A substitutional Rh dopant in Si (charge +1, no free-carrier scattering, 1e20 defects/cm³, 300 K, relaxation-time approximation) was studied in r2SCAN + T-matrix and Boltzmann transport (remark: this method missed its lab check on dopants that give free carriers), where its phonon frequency (below which 50% of the heat is carried) equals 1.6 THz and its phonon mean free path (below which 50% of the heat is carried) equals 1000 nm.
Within HSE06 (partly with r2SCAN force constants) + T-matrix and Boltzmann transport, Pb on Si's site in zinc-blende GeSi (space group F-43m) (ordered model, neutral, 1e20 defects/cm³, 300 K, relaxation-time approximation) (remark: the same calculation in r2SCAN missed its lab check; the real, disordered material conducts heat much less well) is found to have a phonon frequency (below which 50% of the heat is carried) of 2.6 THz and a phonon mean free path (below which 50% of the heat is carried) of 110 nm.
Interstitial H in GaN (charge -1, no free-carrier scattering, 1e20 defects/cm³, 300 K, relaxation-time approximation) was studied in HSE06 (partly with r2SCAN force constants) + T-matrix and Boltzmann transport (remark: the same calculation in r2SCAN missed its lab check on dopants that give free carriers; the defect's scattering is probably a little low), where its phonon frequency (below which 50% of the heat is carried) equals 2.5 THz and its phonon mean free path (below which 50% of the heat is carried) equals 620 nm.
A substitutional O dopant in Ge (neutral, O relaxed off the site, 1e20 defects/cm³, 300 K, relaxation-time approximation) was studied in r2SCAN + T-matrix and Boltzmann transport (remark: this method missed its lab check; rough, as an atom is too loosely held to be harmonic; sensitive to a small gap between the defect's levels), where its phonon frequency (below which 50% of the heat is carried) equals 0.84 THz and its phonon mean free path (below which 50% of the heat is carried) equals 680 nm.
Er at the Si position in 4H-SiC (space group P63mc) (4H polytype, quasi-cubic (k) Si site, charge -1, no free-carrier scattering, 1e20 defects/cm³, 300 K, relaxation-time approximation) was studied in r2SCAN + T-matrix and Boltzmann transport (remark: this method missed its lab check on dopants that give free carriers; the defect's scattering is probably a little low), where its phonon frequency (below which 50% of the heat is carried) equals 5.8 THz and its phonon mean free path (below which 50% of the heat is carried) equals 86 nm.
Interstitial Zn in MgO (space group Fm-3m) (charge +2, no free-carrier scattering, 1e20 defects/cm³, 300 K, relaxation-time approximation) was studied in PBEsol (partly with r2SCAN force constants) + T-matrix and Boltzmann transport (remark: the same calculation in r2SCAN missed its lab check on dopants that give free carriers; the defect's scattering is probably a little low), where its phonon frequency (below which 50% of the heat is carried) equals 6.3 THz and its phonon mean free path (below which 50% of the heat is carried) equals 20 nm.
Within HSE06 (partly with r2SCAN force constants) + T-matrix and Boltzmann transport, B at the N position in AlN (charge +4, B relaxed off the site, like an interstitial beside a vacancy, no free-carrier scattering, 1e20 defects/cm³, 300 K, relaxation-time approximation) (remark: the same calculation in r2SCAN missed its lab check on dopants that give free carriers; the defect's scattering is probably a little low) is found to have a phonon frequency (below which 50% of the heat is carried) of 2.6 THz and a phonon mean free path (below which 50% of the heat is carried) of 880 nm.
Within HSE06 (partly with r2SCAN force constants) + T-matrix and Boltzmann transport, Mo at the Hf position in baddeleyite-type HfO2 (charge +2, no free-carrier scattering, 1e20 defects/cm³, 300 K, relaxation-time approximation) (remark: the same calculation in r2SCAN missed its lab check on dopants that give free carriers; the defect's scattering is probably a little low; the host's anharmonic force constants fit less well than usual) is found to have a phonon frequency (below which 50% of the heat is carried) of 2.2 THz and a phonon mean free path (below which 50% of the heat is carried) of 42 nm.
Within HSE06 (partly with r2SCAN force constants) + T-matrix and Boltzmann transport, Na at the In position in InP (charge -2, no free-carrier scattering, 1e20 defects/cm³, 300 K, relaxation-time approximation) (remark: the same calculation in r2SCAN missed its lab check on dopants that give free carriers; the defect's scattering is probably a little low) is found to have a phonon frequency (below which 50% of the heat is carried) of 0.92 THz and a phonon mean free path (below which 50% of the heat is carried) of 530 nm.
Be at the Ga position in GaAs (charge -1, no free-carrier scattering, 1e20 defects/cm³, 300 K, relaxation-time approximation) was studied in HSE06 (partly with r2SCAN force constants) + T-matrix and Boltzmann transport (remark: the same calculation in r2SCAN missed its lab check on dopants that give free carriers; the defect's scattering is probably a little low), where its phonon frequency (below which 50% of the heat is carried) equals 1.6 THz and its phonon mean free path (below which 50% of the heat is carried) equals 290 nm.
Within PBEsol (partly with r2SCAN force constants) + T-matrix and Boltzmann transport, a substitutional Al dopant in cubic diamond (C) (charge -1, no free-carrier scattering, 1e20 defects/cm³, 300 K, relaxation-time approximation) (remark: the same calculation in r2SCAN missed its lab check on dopants that give free carriers) is found to have a phonon frequency (below which 50% of the heat is carried) of 5.8 THz and a phonon mean free path (below which 50% of the heat is carried) of 1400 nm.
Interstitial As in BN (space group F-43m) (charge -1, no free-carrier scattering, 1e20 defects/cm³, 300 K, relaxation-time approximation) was studied in PBEsol (partly with r2SCAN force constants) + T-matrix and Boltzmann transport (remark: the same calculation in r2SCAN missed its lab check on dopants that give free carriers; the defect's scattering is probably a little low; from a small supercell, whose images affect the defect strongly), where its phonon frequency (below which 50% of the heat is carried) equals 5.7 THz and its phonon mean free path (below which 50% of the heat is carried) equals 140 nm.
Within r2SCAN + T-matrix and Boltzmann transport, interstitial H in ZnInGaO4 (space group R3m) (ordered model, charge +1, no free-carrier scattering, 1e20 defects/cm³, 300 K, relaxation-time approximation) (remark: this method missed its lab check on dopants that give free carriers; the defect's scattering is probably a little low; the real, disordered material conducts heat much less well; rough, as an atom is too loosely held to be harmonic) is found to have a phonon frequency (below which 50% of the heat is carried) of 1.3 THz and a phonon mean free path (below which 50% of the heat is carried) of 240 nm.
Within HSE06 (partly with r2SCAN force constants) + T-matrix and Boltzmann transport, H on N's site in beta-Si3N4 (space group P63/m) (2c (on the threefold axis) N site, neutral, H relaxed off the site, 1e20 defects/cm³, 300 K, relaxation-time approximation) (remark: the same calculation in r2SCAN missed its lab check; this method makes the pure crystal's conductivity far too high; rough, as an atom is too loosely held to be harmonic) is found to have a phonon frequency (below which 50% of the heat is carried) of 3.4 THz and a phonon mean free path (below which 50% of the heat is carried) of 200 nm.
The O vacancy in wurtzite BeO (neutral, 1e20 defects/cm³, 300 K, relaxation-time approximation) was studied in HSE06 (partly with r2SCAN force constants) + T-matrix and Boltzmann transport (remark: the same calculation in r2SCAN missed its lab check; a lower structure may have been missed; this charge state may not be the stable one), where its phonon frequency (below which 50% of the heat is carried) equals 8.3 THz and its phonon mean free path (below which 50% of the heat is carried) equals 67 nm.
Na at the Sn position in cassiterite (SnO2) (charge -3, no free-carrier scattering, 1e20 defects/cm³, 300 K, relaxation-time approximation) was studied in PBEsol (partly with r2SCAN force constants) + T-matrix and Boltzmann transport (remark: the same calculation in r2SCAN missed its lab check on dopants that give free carriers; the defect's scattering is probably a little low; the change in the bonds probably reaches beyond the atoms calculated), where its phonon frequency (below which 50% of the heat is carried) equals 2.4 THz and its phonon mean free path (below which 50% of the heat is carried) equals 68 nm.
Within HSE06 (partly with r2SCAN force constants) + T-matrix and Boltzmann transport, Sb at the Zn position in ZnO (charge +3, no free-carrier scattering, 1e20 defects/cm³, 300 K, relaxation-time approximation) (remark: the same calculation in r2SCAN missed its lab check on dopants that give free carriers; the defect's scattering is probably a little low; the change in the bonds probably reaches beyond the atoms calculated) is found to have a phonon frequency (below which 50% of the heat is carried) of 1.6 THz and a phonon mean free path (below which 50% of the heat is carried) of 170 nm.
Within PBEsol (partly with r2SCAN force constants) + T-matrix and Boltzmann transport, Sn at the As position in AlAs (charge -1, no free-carrier scattering, 1e20 defects/cm³, 300 K, relaxation-time approximation) (remark: the same calculation in r2SCAN missed its lab check on dopants that give free carriers; the defect's scattering is probably a little low) is found to have a phonon frequency (below which 50% of the heat is carried) of 1.5 THz and a phonon mean free path (below which 50% of the heat is carried) of 320 nm.
Within PBEsol (partly with r2SCAN force constants) + T-matrix and Boltzmann transport, Hf at the Al position in sapphire (Al2O3) (neutral, 1 unpaired electron, 1e20 defects/cm³, 300 K, relaxation-time approximation) (remark: the same calculation in r2SCAN missed its lab check; leaves out scattering by the defect's spin or reorientation; may not be converged in the phonon mesh; the force constants are rough; sensitive to a small gap between the defect's levels) is found to have a phonon frequency (below which 50% of the heat is carried) of 5.5 THz and a phonon mean free path (below which 50% of the heat is carried) of 26 nm.
The Ga vacancy in GaP (charge -3, no free-carrier scattering, 1e20 defects/cm³, 300 K, relaxation-time approximation) was studied in r2SCAN + T-matrix and Boltzmann transport (remark: this method missed its lab check on dopants that give free carriers; the defect's scattering is probably a little low; the change in the bonds probably reaches beyond the atoms calculated; a lower structure may have been missed; this charge state may not be the stable one), where its phonon frequency (below which 50% of the heat is carried) equals 1.3 THz and its phonon mean free path (below which 50% of the heat is carried) equals 460 nm.
Within r2SCAN + T-matrix and Boltzmann transport, interstitial H in AlSb (space group F-43m) (charge -1, no free-carrier scattering, 1e20 defects/cm³, 300 K, relaxation-time approximation) (remark: this method missed its lab check on dopants that give free carriers; the defect's scattering is probably a little low) is found to have a phonon frequency (below which 50% of the heat is carried) of 1.1 THz and a phonon mean free path (below which 50% of the heat is carried) of 570 nm.
Within HSE06 (partly with r2SCAN force constants) + T-matrix and Boltzmann transport, W at the B position in zinc blende BP (space group F-43m) (charge +1, 2 unpaired electrons, no free-carrier scattering, 1e20 defects/cm³, 300 K, relaxation-time approximation) (remark: the same calculation in r2SCAN missed its lab check on dopants that give free carriers; leaves out scattering by the defect's spin or reorientation; from a small supercell, whose images affect the defect strongly) is found to have a phonon frequency (below which 50% of the heat is carried) of 6.1 THz and a phonon mean free path (below which 50% of the heat is carried) of 77 nm.
Within r2SCAN + T-matrix and Boltzmann transport, As on O's site in bixbyite In2O3 (space group Ia-3) (charge +1, As relaxed off the site, no free-carrier scattering, 1e20 defects/cm³, 300 K, relaxation-time approximation) (remark: this method missed its lab check on dopants that give free carriers; the defect's scattering is probably a little low) is found to have a phonon frequency (below which 50% of the heat is carried) of 1.2 THz and a phonon mean free path (below which 50% of the heat is carried) of 180 nm.
Within HSE06 (partly with r2SCAN force constants) + T-matrix and Boltzmann transport, Nb at the Ga position in monoclinic Ga2O3 (octahedral Ga site, charge +2, no free-carrier scattering, 1e20 defects/cm³, 300 K, relaxation-time approximation) (remark: the same calculation in r2SCAN missed its lab check on dopants that give free carriers; the defect's scattering is probably a little low) is found to have a phonon frequency (below which 50% of the heat is carried) of 2.1 THz and a phonon mean free path (below which 50% of the heat is carried) of 77 nm.